Calculated properties

compound & symmetry & case & functional & remark & result \\
\hline
PH$_2$(ads) → PH(ads) + H(ads) on the Rh(211) surface & - & - & harmonic transition-state theory on rev-vdW-DF2 & this method missed its lab check on barriers; no saddle, as the path falls straight to the products & log10 of the forward rate constant in s⁻¹ (200 °C) 11.8; log10 of the forward rate constant in s⁻¹ (300 °C) 11.9; log10 of the forward rate constant in s⁻¹ (400 °C) 11.9; log10 of the backward rate constant in s⁻¹ (300 °C, per site at unit coverages) -0.4 \\
gaseous PbCl4 & - & name: lead tetrachloride & ωB97M-V without VV10//ωB97X-D3(BJ) & - & dipole moment 0.02 D \\
monoclinic hafnium(IV) oxide & - & scandium-on-hafnium substitution, total magnetic moment 1 μB for q = 0 and 0 μB for q = -1 & DD-r2SCAN & the same atoms are lower as another defect; the host also self-traps holes; from an extrapolated curve; such barriers missed their lab check, and real ones can be far lower & classical capture barrier from the configuration-coordinate curves (hole capture at charge -1) 0.00 eV; Marcus capture barrier (hole capture at charge -1) 0.01 eV \\
gas-phase dissociative ionization e⁻ + Fe(CO)3(CNMe) → Fe(CO)2(CNMe)⁺ + CO + 2 e⁻ & - & CNMe: methyl isocyanide & r2SCAN-D4//ωB97X-D3(BJ) & not checked against measurements; a ground state's spin is unsure & thermochemical threshold energy at 0 K 8.51 eV \\
reaction MoH2Cp2* → MoH2(Cp)* + (Cp)* on Mo(110) precovered with 11.4 O per nm² & - & A = 1.75 nm² & RPBE//rev-vdW-DF2 & the layer has a lower arrangement that the search missed; the barrier may be far too high, as the path may not begin at the reactant's lowest pose; the reactant is unbound in this method, so this means little & activation barrier from the adsorbed reactant 2.12 eV \\
NiSi & Pnma & antisite disorder, long-range order parameter 0.50, where 1 is ordered and 0 random & PBEsol & the lattice partly rebuilt itself on relaxing; a cell changed shape, which a film might not allow & density of states at the Fermi level 0.36 states/(eV atom); energy above the perfect crystal 0.196 eV/atom \\
gas-phase ligand exchange Ru(C2H5)Cp(CO)2 + SiH2Cl2 → RuCpCl(CO)2 + SiH2ClCH2CH3 & - & - & transition-state theory with Eckart tunneling on r2SCAN-D4//ωB97X-D3(BJ) & not checked against measurements; part of the path wasn't followed, so the barrier may be higher & log10 of the rate constant in cm³ molecule⁻¹ s⁻¹ (100 °C, high-pressure limit) -34.3; log10 of the rate constant in cm³ molecule⁻¹ s⁻¹ (200 °C, high-pressure limit) -30.3; log10 of the rate constant in cm³ molecule⁻¹ s⁻¹ (300 °C, high-pressure limit) -27.6; log10 of the rate constant in cm³ molecule⁻¹ s⁻¹ (400 °C, high-pressure limit) -25.8 \\
TiN(111) slab capped by a complete O plane in place of the next N plane, with one O–H bond per three capping O atoms & - & N atom (bonded to 2 H and 2 C) of intact adsorbed HNMe2, adsorbed at a surface density of 1.08 × 10¹⁴ per cm² & r2SCAN ΔSCF on r2SCAN+rVV10 geometries & its lab check passed, but had no case like this; an idealized termination; at best metastable, as a reacted form is lower; the hole is probably overscreened in this small cell & core-level N 1s binding energy (from the Fermi level, calibrated to one measured line) 401.77 eV; core-level N 1s binding-energy shift (relative to the substrate's own line) 4.55 eV; final-state (screening) part of the N 1s shift (relative to the substrate's own line) 2.47 eV \\